At the BEEF-vdW level, Ti2YS in R3m shows a ΔHf of -0.55 eV/atom.